With r2SCAN+rVV10 with HSE06 band edges, we obtain for a cubic MgS (100)/SiO2 (100) (I-42d) stack a valence-band edge of MgS above that of SiO2 of 3.02 eV and a conduction-band edge of MgS above that of SiO2 of -0.973 eV.
With r2SCAN+rVV10 with HSE06 band edges, we obtain for a rhombohedral SbI3 (0001)/rhombohedral Bi2Se3 (0001) stack a valence-band edge of SbI3 above that of Bi2Se3 of -0.496 eV and a conduction-band edge of SbI3 above that of Bi2Se3 of 1.47 eV.
With r2SCAN+rVV10 with HSE06 band edges, we obtain for Fm-3m CaF2(110) on P3221 SiO2(10-10) a valence-band edge of CaF2 above that of SiO2 of -1.92 eV and a conduction-band edge of CaF2 above that of SiO2 of -0.295 eV.
With r2SCAN+rVV10 with HSE06 band edges, we obtain for an orthorhombic SrN6 (001)/cubic Si (110) stack a valence-band edge of SrN6 above that of Si of -2.32 eV and a conduction-band edge of SrN6 above that of Si of 1.48 eV.
Calculations on an orthorhombic MoO3 (100)/P-AuBr (001) stack with r2SCAN+rVV10 with HSE06 band edges yield a valence-band edge of MoO3 above that of AuBr of -2.00 eV and a conduction-band edge of MoO3 above that of AuBr of -1.30 eV.
With r2SCAN+rVV10 with HSE06 band edges, we obtain for a cubic GaP (111)B/cubic C (111) stack a valence-band edge of GaP above that of C of 0.460 eV and a conduction-band edge of GaP above that of C of -2.63 eV.
With r2SCAN+rVV10 with HSE06 band edges, we obtain for a tetragonal Sr3Ti2O7 (001)/orthorhombic RuP2 (101) stack a valence-band edge of Sr3Ti2O7 above that of RuP2 of -1.65 eV and a conduction-band edge of Sr3Ti2O7 above that of RuP2 of 0.760 eV.
Calculations on a monoclinic BaBiO3 (20-1)/trigonal PtS2 (0001) stack with r2SCAN+rVV10 with HSE06 band edges yield a valence-band edge of BaBiO3 above that of PtS2 of 0.607 eV and a conduction-band edge of BaBiO3 above that of PtS2 of -0.00483 eV.
Calculations on a cubic La2Hf2O7 (110)/cubic YNiBi (110) stack with r2SCAN+rVV10 with HSE06 band edges yield a valence-band edge of La2Hf2O7 above that of YNiBi of -4.81 eV and a conduction-band edge of La2Hf2O7 above that of YNiBi of 0.871 eV.
With r2SCAN+rVV10 with HSE06 band edges, we obtain for Fm-3m Mg2Ge(110) on I-42d CuGaS2(110) a valence-band edge of Mg2Ge above that of CuGaS2 of 1.23 eV and a conduction-band edge of Mg2Ge above that of CuGaS2 of -0.533 eV.
With r2SCAN+rVV10 with HSE06 band edges, we obtain for an orthorhombic BaTiO3 (010)/cubic InP (110) stack a valence-band edge of BaTiO3 above that of InP of -3.12 eV and a conduction-band edge of BaTiO3 above that of InP of -0.989 eV.
Calculations on a cubic K2O (111)/cubic Si (100) stack, coincidence cell 4 with r2SCAN+rVV10 with HSE06 band edges yield a valence-band edge of K2O above that of Si of -0.244 eV and a conduction-band edge of K2O above that of Si of 1.86 eV.